DFT results

Tl2HCl (space group P4/mmm)
functional: PBEsol
stiffness matrix element C33: 60.60 GPa
stiffness matrix element C44: 2.45 GPa
Poisson's ratio (Voigt–Reuss–Hill average): 0.354

KCO2H (space group Cmcm)
functional: PBEsol
elastic-constant Debye temperature TD: 310.2 K

tetragonal InAl₄N₂As₃ (space group I4̄m2)
functional: PBEsol
remark: without LO-TO splitting
highest-frequency Γ mode without LO–TO splitting: 517 cm⁻¹

orthorhombic K₂SI₃Br₃ (space group Fmm2)
functional: PBEsol
optical absorption threshold at 10 per micron: 1.373 eV
reflectivity at 589 nm: 36.96 %
real part of the complex refractive index at 589 nm: 3.322
extinction coefficient κ (λ = 589 nm): 1.549
real part of the complex refractive index at 193 nm: 2.575
extinction coefficient κ (λ = 193 nm): 0.823

cubic rhenium iron silicide (ReFe₂Si) (space group Fm3̄m)
functional: PBEsol
ΔEf: -0.12 eV/atom

orthorhombic Ag₂HgSiS₂Te₂ (space group Aem2)
functional: HSE06
computed Eg^dir: 1.585 eV
median optical excitation energy: 4.930 eV

orthorhombic strontium zirconium trioxide (space group Pnma), +1.2% axial strain in the [100] direction
functional: HSE06
computed Eg^dir: 5.366 eV
strain energy per atom: 1.359 meV atom⁻¹
applied uniaxial stress (σ > 0 for tension): 2.638 GPa

tetragonal barium praseodymium ruthenium oxide (Ba₂PrRuO₆) (space group P4/mmm), +3% axial strain in the [100] direction
functional: PBEsol
remark: doubtful: the run may have ended in a false, metastable or unconverged electronic or spin state
strain energy per atom: 7.845 meV atom⁻¹
applied uniaxial stress (σ > 0 for tension): 4.866 GPa

rhombohedral Ga₂Al₃N₃P₂ (space group R3m)
functional: SevenNet-0 (machine-learned potential)
stiffness matrix element C44: 30.43 GPa
Poisson's ratio (Voigt–Reuss–Hill average): 0.327
empirical Vickers hardness estimate: 4.994 GPa
polycrystalline P-wave velocity: 5.837 km/s
speed of sound (shear waves, polycrystal): 2.960 km/s
elastic-constant Debye temperature TD: 407.2 K

monoclinic francium sodium silver sulfide (Fr₄NaAg₃S₄) (space group C2/m)
functional: HSE06
computed band gap: 2.55 eV

hexagonal Nb₄Ag₃ intermetallic (space group P6/mmm)
functional: PBEsol
K0: 173 GPa

trigonal platinum thallium fluoride (PtTl₂F₆) (space group P3̄m1), -3% axial strain in the [11̄00] direction
functional: PBEsol
cell volume per atom: 16.0 Å^3/atom

trigonal IrNi₃Pt₆Al₂ intermetallic (space group P3m1)
functional: PBEsol
cell volume per atom: 13.8 Å^3/atom

triclinic C₄H₁₂I₄N₂ (space group P1̄), 1.5 GPa
functional: PBEsol
remark: without LO-TO splitting
highest-frequency Γ mode without LO–TO splitting: 3068 cm⁻¹

rhombohedral ordered Ga₀.₇₅Al₀.₂₅P₀.₆₂₅Sb₀.₃₇₅ (space group R3m)
functional: PET-OMAD-S (machine-learned potential)
cell volume per atom: 23.2 Å^3/atom

tetragonal WRh₂Al intermetallic (space group P4/mmm), (100) plane strained biaxially by +1%
functional: HSE06
computed band gap: 0.00 eV

triclinic BiPTe₂S₄ (space group P1)
functional: PBEsol
remark: doubtful
hole effective mass (harmonic mean over directions): 0.896 m_0

rhombohedral Be₂Cd₃Se₂Te₃ (space group R3m)
functional: r2SCAN
cell parameter a: 4.242 Å
lattice parameter c: 53.27 Å
calculated density: 5.378 g cm⁻³
⟨dNN⟩: 2.538 Å

Fe2RhMn3Ni2 (space group R3m)
functional: PBEsol
remark: doubtful
calculated density: 9.493 g cm⁻³
⟨dNN⟩: 2.434 Å
cell parameter a: 2.492 Å
lattice parameter c: 48.47 Å
mean distance between the rhodium site and the 12 closest atoms: 2.536 Å

SrPbGe2O6 (space group Fm-3m), +1.5% uniaxial strain along [111]
functional: LDA
cell volume per atom: 11.1 Å^3/atom

tetragonal tristrontium aluminate (space group I4/mmm)
functional: rigid-ion Morse (force field)
cell volume per atom: 13.1 Å^3/atom

WReSeS3, sheet, +2% uniaxial strain along a shortest lattice vector, other dimensions held
functional: PBEsol
computed band gap: 0.00 eV

kotulskite (PdTe) (space group P63/mmc), +0.75% shear strain between [1-100] and [0001]
functional: SevenNet-0 (machine-learned potential)
strain energy per atom: 0.042 meV atom⁻¹
shear component of the stress tensor: 0.082 GPa

tetragonal KCu₂PO₄ (space group I4̄2m)
functional: PBEsol
hole effective mass (harmonic mean over directions): 1.695 m_0

trigonal TiMoSe₂Te₂ (space group P3m1), (0001) plane strained biaxially by +2.4%
functional: r2SCAN+rVV10
remark: doubtful: the average over energy may be far from the value at the Fermi level itself, and can even change the other way
density of states within about 0.2 eV of the Fermi energy: 0.310 states/eV per atom

tetragonal Sc₅OsPd₄ intermetallic (space group P4/mmm)
functional: MS0
cell volume per atom: 17.6 Å^3/atom

hexagonal rubidium thallium scandium telluride (RbTlSc₂Te₄) (space group P6̄m2)
functional: HSEsol
computed Eg^dir: 1.813 eV
hole effective mass (harmonic mean over directions): 0.406 m_0

orthorhombic TiRuAl intermetallic (space group Amm2), uniaxial strain ∥ [001]: +3%, transverse dimensions constant
functional: r2SCAN
⟨dNN⟩: 2.587 Å
shortest Ti–neighbor distance in the first coordination shell: 2.656 Å
maximum distance from Ti to its first-shell neighbors: 3.199 Å

rhombohedral scandium manganese titanium oxide (Sc₂MnTiO₆) (space group R3)
functional: rigid-ion Morse (force field)
remark: without LO-TO splitting
highest-frequency Γ mode without LO–TO splitting: 764 cm⁻¹

HfVTi3S10 (space group P3m1)
functional: r2SCAN+D3(BJ)
remark: doubtful: the average over energy may be far from the value at the Fermi level itself, and can even change the other way
density of states within about 0.4 eV of the Fermi energy: 0.216 states/eV per atom

trigonal Ti₄SnSe₆Te₄ (space group P3m1), at the lattice parameters of Hf₄SnSe₆Te₄
functional: r2SCAN+rVV10
⟨dNN⟩: 2.683 Å
mean distance between the titanium site and the 6 closest atoms: 2.689 Å

monoclinic TaV₂Rh₃Ni₆ intermetallic (space group C2/m)
functional: HISS
computed band gap: 0.00 eV